monoclinic bismuth magnesium titanate (Bi2MgTiO6) in P2_1/c
functional: r2SCAN, of the electrons alone, at long wavelengths
index of refraction (n): 2.555
Δn: 0.071